Computed values

r2SCAN+rVV10 predicts that a free-standing (001) slab of tetragonal (P42/nmc) Hf₀.₅Zr₀.₅O₂ with 6 cation layers (indexed on a 3.6 × 3.6 × 5.2 Å cell, Hf and Zr in alternate planes, in-plane lattice relaxed, with areas as cut, bare) (remark: this method missed its lab check; the film left that phase as it relaxed, and what it became depends on the search) has a bulk-referenced out-of-plane strain between cation planes 1 and 2 (labeled from the surface, two-face average) of -6.2 %, a bulk-referenced out-of-plane strain between cation planes 2 and 3 (labeled from the surface, two-face average) of 10.2 % and a bulk-referenced out-of-plane strain between cation planes 3 and 4 (labeled from the surface, two-face average) of -6.8 %.
r2SCAN predicts that an In atom (bonded to 4 O and 1 H; to 5 O without the defect; 2.00 Å from the defect) at an O vacancy holding one H (charge +1; as H on metal; the missing O was bonded to 3 In and 1 Zn; nearest metals In at 2.2 Å, In at 2.3 Å, Zn at 2.7 Å, In at 2.7 Å and Zn at 3.6 Å) in In-Ga-Zn oxide (amorphous, 10:1:1 metal atomic ratio) (remark: not checked against measurements; a learned potential made the glass; without the cell's charged background, about 0.2 eV higher per unit of positive charge; with the core hole its sign may differ) has an In 1s binding energy shift without final-state effects, relative to the In average in the defect-free film of 0.37 eV and an In 1s BE shift (initial state only, same atom, defective minus pristine) of 0.29 eV.
PBEsol ΔSCF on r2SCAN+rVV10 geometries predicts that a C atom (in C5HF6O2; bonded to O and 2 C; one of 2 alike) of reacted hexafluoroacetylacetone (enol) (split into C5HF6O2 (on In) and H (on O)) on In₂O₃(111) (bixbyite, hydroxylated, bridging OH: 3.4 nm⁻²) (coverage 0.56 per nm²) (remark: its lab check passed, but had no case like this; other products may be lower; less sure, as electrons probably drifted into a level that the hole pulls down) has a C 1s BE (vs. E_vac of the adsorbate-free surface, one-point calibration to experiment) of 291.65 eV.
r2SCAN molecular dynamics gives the recoil ejection of Mg from the surface of initially bare MgO(100), then modified (O replaced by 2 F: 11.4 per nm²) (kick along the outward normal to the Mg atom, which has 5 Mg-F bonds to the surface and lies 0.45 Å below the highest atom, 1.41 nm² cell at 0 K, one trajectory after a recoil of 15.9 eV) a force on magnesium directed back towards the surface at 44.31 fs of 1.80 eV/Å, a force on magnesium directed back towards the surface at 53.59 fs of 1.33 eV/Å, a force on magnesium directed back towards the surface at 66.15 fs of 0.75 eV/Å, a force on magnesium directed back towards the surface at 80.01 fs of 0.61 eV/Å and a force on magnesium directed back towards the surface at 92.56 fs of 0.51 eV/Å.
ωB97X-D3(BJ) predicts that the gas-phase reaction of Rh(CH₂CHCH₂)(CO) with CH₃OH giving the oxidative-addition product RhH(CH₂CHCH₂)(CH₃O)(CO) has a reaction entropy change ΔS at 298 K and a pressure of 1 bar of -167.3 J/(mol K) and a reaction zero-point energy change ΔE_ZPE of -2.4 kJ/mol.
r2SCAN predicts that an In atom (bonded to 3 O and 2 H; to 5 O without the defect; 1.82 Å from the defect) at an O vacancy with two H 4.3 Å away (charge 0; as two H on metals; the missing O was bonded to 4 In; the metals nearest to the vacant site are In at 2.2 Å, In at 2.7 Å, In at 2.7 Å, In at 2.9 Å and Zn at 3.0 Å) in amorphous InZnO_x (In/Zn = 1/2) (remark: such values missed their lab check, which had only other elements; a learned potential made the glass; includes a lasting rearrangement of the glass) has a nuclear quadrupole interaction constant C_Q(¹¹⁵In) of -210 MHz and an electric-field-gradient (EFG) asymmetry η of 0.59.
r2SCAN gives Rh₂Si [Pnma, #62] (Co2Si-type structure, axes b < a < c, in shear on (010) along [001], other stresses relaxed) (remark: not checked against measurements; the functionals may not fail in the same way) an engineering shear strain at peak shear stress of 28 %.
r2SCAN+rVV10 gives a near-interface V_S–H defect in an a-HfO₂/ML MoS₂ stack (1.5 Å into the monolayer MoS2 from interface 1) (remark: one site in one model; the passivant doesn't stay bonded at the defect; its depth differs with its charge; not checked against measurements) a ΔE_rxn for passivation against H₂ molecules at a mid-gap E_F of monolayer MoS₂ (negative exothermic) of -1.30 eV.